DFT results

We ran DFT-LDA on the potassium gold chloride KAuCl4 [I4/mcm] (remark: without LO-TO splitting) and found that its maximum zone-center phonon frequency (no LO-TO splitting) is 352 1/cm.

We ran DFT (PBEsol) on Bi substituting for Te in PtSeTe [P3m1] (1 in 9) and found that its D(E) averaged from about 0.4 eV below to about 0.4 eV above E_F is 0.308 states/eV per atom.

When the tantalum tungsten nitride TaW2N3 [P-6m2] is calculated with PET-OMat-S (machine-learned potential), the volume per atom is 10.6 A^3/atom.

We ran DFT (PBEsol) on a (0001)-oriented β-Si3N4 surface (7.3 Å thin film) and found that its surface energy per unit area is 3.01 J/m². Experiment gives Si3N4 (phase not stated) a mean surface energy of 1.8 J/m² (clean powder).